Simulation summary

Q: What does r2SCAN give for an Ir_Ti center in rutile titanium dioxide (P4₂/mnm, tetragonal)?
A: The Bader charge of the Ir atom in charge state +2 is 2.35 e, the Bader charge of the Ir atom in charge state +1 is 2.13 e, the Bader charge of the Ir atom in charge state 0 is 1.88 e and the Bader charge of the Ir atom in charge state -1 is 1.64 e.

Q: What does HSE06 give for near-interface V_O, SiO₂ on Si-strained Si₀.₇₅Ge₀.₂₅(001) (2.0 Å into the amorphous SiO2 from interface 1, total charge 0, reaction: Si-Si + H2O → Si-OH + H-Si) (remark: one path at one site in one model; not checked against measurements)?
A: The ETS − EIS is 1.08 eV, the reverse reaction barrier is 2.19 eV and the ΔE_rxn is -1.11 eV.

Task: estimate the ωB97M-V without VV10//ωB97X-D3(BJ) result for gaseous BiO (name: bismuth monoxide).
Answer: μ 4.27 D

Task: estimate the PBE0-D3(BJ) result for the gas-phase reaction MoF5 + NH3 → MoF4(NH2) + HF.
Answer: size of the imaginary frequency along the reaction coordinate at the transition state 141 cm^-1, r‡(N···H), breaking 1.513 Å, r‡(Mo···F), breaking 2.338 Å, length of the incipient F-H bond at the first-order saddle point 1.006 Å and length of the incipient Mo-N bond at the first-order saddle point 1.992 Å

Task: estimate the r2SCAN result for interstitial H in amorphous In-Ga-Zn oxide (In:Ga:Zn = 1:4:1) (charge +1, as a hydroxyl whose O is bonded to Ga at 1.94 Å, Ga at 1.95 Å, with the next O 1.97 Å from H) (remark: a learned potential made the glass; this method's wavenumbers just missed their lab check).
Answer: harmonic ν(O-H) 3667 cm^-1, bond length d(O-H) 0.969 Å and q_Bader(H) 0.62 e

Q: What does r2SCAN give for a Fᵢ-Pt_Si pair in diamond cubic silicon (charge 0, C1 but nearly Cs symmetry, atom: the defect's F, with 2 Si as neighbours)?
A: The Einstein wavenumber ν̃_E in the stiffest direction with the remaining atoms held fixed is 494 cm^-1, the ν̃_E (intermediate-stiffness axis, all other atoms fixed) is 140 cm^-1 and the Einstein-oscillator wavenumber ν̃_E for one atom vibrating along its axis of smallest force constant in an otherwise rigid lattice is 124 cm^-1.

Q: What does HSE06 + transition-state theory with a kT/h prefactor give for a Si dangling bond (backed by three O) near the interface of SiO2 on Si(001) (model 2) (2.6 Å into the amorphous SiO2 from interface 1, total charge 0, reaction: Si-H + H′2 → Si-H′ + HH′) (remark: one path at one site in one model; this method missed its lab check)?
A: The log10 of the ZPE-corrected forward rate constant in s⁻¹ at 125 °C is -23.2, the log10 of the ZPE-corrected forward rate constant in s⁻¹ at 400 °C is -8.2, the base-10 logarithm of the reverse rate constant (s⁻¹) including zero-point energy at 125 °C is -22.3 and the base-10 logarithm of the reverse rate constant (s⁻¹) including zero-point energy at 400 °C is -7.7.

Q: What does PBEsol give for wz-Ga₀.₇₅Sc₀.₂₅N with a cation-site Gd concentration of 8.33% (fully relaxed, single Ga₃₂Sc₁₂Gd₄N₄₈ SQS, single domain) (remark: the same calculation in r2SCAN+rVV10 missed its lab check)?
A: The piezoelectric modulus d33 is 15.1 pm/V, the piezoelectric modulus d31 is -5.8 pm/V, the piezoelectric modulus d15 is -4.2 pm/V and the thin-film piezoelectric coefficient d33,f along c, substrate-clamped is 8.80 pm/V.

Task: estimate the optB88-vdW//r2SCAN+rVV10 result for the reaction aniline → C6H6N* + H* (by C-H scission) on clean Ru(0001) surface (A = 1.01 nm² per cell) (remark: r2SCAN+rVV10 missed its lab check on barriers).
Answer: energy barrier with respect to the adsorbed state 0.97 eV and apparent barrier (transition state vs. separated reactants) -1.78 eV

Task: estimate the HSE06 at r2SCAN's lattice result for a Hᵢ-Be_Ga pair in wurtzite gallium nitride (P6₃mc, hexagonal) (charge 0, C3v symmetry, local vibrational mode: the highest of 5, mainly a stretch of N-H).
Answer: wave number within the harmonic approximation 3600 cm^-1

Q: What does r2SCAN+rVV10 give for the reaction O-H* + SiH2(NHtBu)2 → O-SiH(NHtBu)2* + H2 (first ligand exchange) on (101)-oriented alpha-cristobalite SiO₂ with a silanol number of 4.9 OH/nm2 (all single silanols) (in-plane supercell area of 1.63 nm²) (remark: not checked against measurements)?
A: The adsorption energy prior to reaction (negative values indicate binding) is -1.23 eV, the E(separated products) − E(separated reactants) is -2.10 eV, the energy change on going from infinitely separated reactants to surface-bound products, before any desorb is -2.14 eV and the energy required to desorb the gaseous product is 0.05 eV.

Q: What does r2SCAN give for Cl-for-Si substitution at the coherent TiSi₂(C54)(001)/O-terminated SiO₂(α-quartz)(0001) interface (substituting on the most open Si site, one solute atom per 0.59 nm², matched at 1:1 surface cells, rotated by 0.1°, SiO2 strained by -2.9% and -3.4%, with a the shortest axis and c the longest) (remark: not checked against measurements; an idealized interface, with no sites tried inside the SiO2)?
A: The E_seg vs. substitutional solute in bulk TiSi₂ (E_seg < 0: segregation favored) is -2.13 eV.

Q: What does harmonic transition-state theory on RPBE//rev-vdW-DF2 give for the reaction SiHOH* → OH* + SiH* on Mo/Si-terminated tetragonal MoSi2(110)?
A: The log10 of the forward rate constant in s⁻¹ at 200 °C is 1.3, the log10 of the forward rate constant in s⁻¹ at 300 °C is 3.3, the log10 of the forward rate constant in s⁻¹ at 400 °C is 4.7 and the log10 kb (s⁻¹ per site, unit coverages) at 300 °C is 6.3.

Q: What does B2GP-PLYP-D3(BJ)//ωB97X-D3(BJ) give for the gas-phase dissociative ionization e⁻ + SiHMe2 → SiMe2 + H⁺ + 2 e⁻ (remark: not checked against measurements)?
A: The thermodynamic threshold (T = 0 K) is 16.39 eV.

Task: estimate the transition-state theory on r2SCAN+rVV10 result for the reaction [C5H4N]* + HfCl4 → Cl* + [C5H4N]HfCl3* at a full inhibitor layer of pyridine (bound by pyridine → C5H4N* + ½ H2; 4.7 per nm²), less one molecule per cell, on bare Cu(111) (1.48 nm² cell, gas at 10 Pa) (remark: not checked against measurements; from a constrained structure, not a true saddle; the product can fall back, so it assumes a further step that takes 1 s; with estimated vibrations).
Answer: log10 of net reaction events per site per second at 150 °C, disregarding competing reactions -11.1, log10 of net reaction events per site per second at 250 °C, disregarding competing reactions -11.3 and log10 of net reaction events per site per second at 350 °C, disregarding competing reactions -11.4

Task: estimate the ωB97M-V//ωB97X-D3(BJ) result for F loss from ClF₄⁺ to give ClF₃⁺ in the gas phase (remark: not checked against measurements).
Answer: D(0 K) 1.93 eV

Task: estimate the r2SCAN+rVV10 result for the etch step *Al + *NH2 + HCl(g) → *Al-Cl + NH3(g) (HCl turning NH2 into NH3) on AlN(0001), with NH2 on three in four of the top Al atoms and NH3 on the rest (1.00 nm² cell) (remark: other bonds change too; the polar slab has an unscreened field).
Answer: dipole moment change Δμz per cell (z pointing out of the surface, after minus before the step, any volatile product removed) -0.32 e Å

Task: estimate the LDA + Landauer transport result for bcc-Mo(001)/O/bcc-Mo(001) with an interfacial O areal density of 28.5 nm⁻² (stacking from bottom to top, close-packed rows parallel) (remark: the same calculation in r2SCAN missed its lab check on sharp joins of pure metals; an idealized interface; its magnetic state is unsure; a lower structure may exist).
Answer: specific resistance, ↑ spin channel only 13.7 fΩ m² and spin-down resistance-area product 13.7 fΩ m²

Task: estimate the PBE0-D3(BJ) result for gaseous BiCl2(OH).
Answer: Bi-Cl bond length (central atom to ligand) 2.435 Å, Bi-O bond length (central atom to ligand) 2.033 Å, q_IAO of the central Bi 1.28 e and QTAIM atomic charge q(Bi) at the central atom 1.67 e

Task: estimate the rev-vdW-DF2//r2SCAN+rVV10 result for 1,3-diisopropylimidazol-2-ylidene adsorbed on amorphous Al₂O₃ surface with an OH density of 7.2 nm⁻² (A = 2.22 nm² per cell) (remark: not checked against measurements; one patch of a glass that a learned potential made; the slab has a lower form).
Answer: molecular ΔE_ads (negative for binding) -1.98 eV

Q: What does B3LYP-D4/C-PCM with 12 explicit outer waters give for the aqueous [CrO₂(O₂)(OH)]⁻ ion (roughly trigonal bipyramidal, singlet, ligand bound by 2 O; ligand, in any protonation state: peroxide)?
A: The mean length of the bonds between Cr and ligand O is 1.839 Å, the mean Cr=O distance is 1.591 Å, the mean Cr–O(hydroxo) distance is 1.809 Å, the number of H-bonds donated by the solute to the outer waters is 1 and the number of solute–outer water hydrogen bonds with the solute as acceptor is 5.

Q: What does RPBE give for near-interface regular Ga–O bond, a-Al₂O₃ on a-InGa₃Zn₂O₈ (1.3 Å into the amorphous Al2O3 from interface 1, total charge 0, reaction: among the atoms of Ga-O + H2, a step that breaks H-H and forms O-H and Al-H) (remark: one path at one site in one model; a more direct path may be much lower; a higher saddle may be missing; not checked against measurements)?
A: The transition-state energy relative to the isolated neutral site and gas-phase H₂ is 2.97 eV.

Task: estimate the rev-vdW-DF2 result for CH₃ adsorbate on Ni-terminated δ-Ni₂Si(100) (lattice axes b < a < c).
Answer: shortest C–Si bond length between adsorbate and surface 1.97 Å, shortest C–Ni bond length between adsorbate and surface 2.20 Å, shortest H–Ni bond length between adsorbate and surface 1.79 Å and maximum C-H bond length within the adsorbate 1.15 Å

Q: What does transition-state theory on RPBE//r2SCAN+rVV10 give for the reaction H* + H* → H2(g) (recombinative desorption) at the two atoms of one dimer (Si-H and Si-H) on otherwise bare Si(001)-2×1 with one Sn atom in the nearest like top site that isn't bonded to the site (A = 2.36 nm² per surface cell) (remark: r2SCAN+rVV10 missed its lab check on barriers)?
A: The log k (base 10, s⁻¹), 400 °C is -3.3, the log k (base 10, s⁻¹), 600 °C is 0.5, the log k (base 10, s⁻¹), 800 °C is 3.0 and the log k (base 10, s⁻¹), 1000 °C is 4.7.

Task: estimate the rev-vdW-DF2//r2SCAN+rVV10 result for the reaction Ru(cymene)(chd) → Ru(cymene)* + chd (with one of the surface's OH pulled off it and onto the Ru in the product's settled form; Ru(cymene)(chd) = (1,3-cyclohexadiene)(p-cymene)ruthenium) on native copper oxide modeled as Cu₂O(100) with 5.6 bridging OH nm⁻² (A = 1.43 nm² per cell) (remark: r2SCAN+rVV10 missed its lab check on barriers; a higher saddle may lie on the way; a lower path may exist; crowded by its periodic images; the saddle may be that of another motion).
Answer: energy barrier with respect to the adsorbed state 2.47 eV

Q: What does r2SCAN+rVV10 give for (Gd, Ta) co-doped monoclinic Hf₀.₅Zr₀.₅O₂ (P21/c) with 12.5% Gd and 12.5% Ta on the cation sites (fully relaxed, single Hf₁₂Zr₁₂Gd₄Ta₄O₆₄ SQS)?
A: The average effective coordination number of Ta is 6.5, the average bond distance of Ta to its bonded neighbors is 2.044 Å, the average effective coordination number of O is 3.3 and the average bond distance of O to its bonded neighbors is 2.133 Å.

Q: What does PBEsol on HSE06 geometries give for interstitial B in 4H-SiC (P63mc) (4H polytype, charge 0, spin 1/2, about Cs symmetry, nucleus: Si with 3 C at 1.86 to 1.89 Å and 1 B at 1.90 Å, 2.57 Å from the atom with the most spin) (remark: this charge is never the stable one; the isotropic part lacks core polarization)?
A: The ²⁹Si isotropic hyperfine coupling constant is -132 MHz and the axial component b of the ²⁹Si hyperfine tensor (A∥ = a + 2b) is -11.8 MHz.

Task: estimate the LAK on r2SCAN geometries result for an O atom (bonded to 3 Ga; 2.67 Å from the defect) at an O vacancy holding two H (charge +2; as one H on metal and a hydroxyl; the missing O was bonded to 3 Ga; nearest metals Ga at 1.8 Å, Ga at 1.8 Å, Ga at 2.6 Å, Ga at 3.1 Å and Ga at 3.5 Å) in amorphous form of Ga₂O₃ (remark: such values missed their lab check; a learned potential made the glass).
Answer: nuclear quadrupole coupling constant C_Q of ¹⁷O 5.90 MHz

Q: What does r2SCAN+rVV10 give for one H2 molecule in SiOₓ glass (x = 1.5, simulated as Si₄₄O₆₆) (most stable site in a single supercell, center 2.84 Å from the nearest unperturbed host atom, shortest guest–host distance d(H–O) = 2.54 Å, static) (remark: the glass is a bond-switching model)?
A: The net charge of the molecule from Bader analysis is 0.00 e, the molecular bond length d is 0.747 Å, the maximum atomic displacement of the glass is 0.05 Å and the distortion energy of the glass matrix is 0.00 eV.

Task: estimate the HSE06 result for Mn on Sn's site in rutile SnO2 (P42/mnm) (in its lowest form at each charge) (remark: the supercell may bias an open shell's anisotropy; not checked against measurements).
Answer: (+1/0) charge transition level above the VBM at -1.5% hydrostatic volume change 0.256 eV, (+1/0) charge transition level above the VBM at +1.5% hydrostatic volume change 0.311 eV, Fermi level above EV at which the stable charge state changes between +1 and 0, with -2% biaxial strain in the (001) plane 0.268 eV, Fermi level above EV at which the stable charge state changes between +1 and 0, with +2% biaxial strain in the (001) plane 0.309 eV, thermodynamic transition level ε(+1/0) relative to the valence band maximum, uniaxial stress along [100] giving -1% strain 0.285 eV and thermodynamic transition level ε(+1/0) relative to the valence band maximum, uniaxial stress along [100] giving +1% strain 0.288 eV

Task: estimate the PBEsol result for a single Mo atom adsorbed on clean GaAs(110) (remark: the same calculation in r2SCAN+rVV10 missed its lab check on barriers; a lower site may have been missed; it may sink or react before it hops; it lies within the top layers, so is no ordinary adatom; assumes that the spin changes freely along the path; functionals disagree on its spin).
Answer: hopping diffusion barrier E_hop along the lowest-barrier direction 1.115 eV

Task: estimate the HSE06 ΔSCF on r2SCAN+rVV10 geometries result for a C atom (bonded to 3 H and N; one of 3 alike) of intact adsorbed NMe3 on hydroxylated monoclinic HfO₂(1̄11) surface (2.3 terminal OH/nm², 2.3 bridging OH/nm²) (surface coverage 0.76 nm⁻²) (remark: not checked against measurements).
Answer: core-level C 1s binding-energy shift (relative to C bonded to 3 H and N in gaseous NMe3) -0.73 eV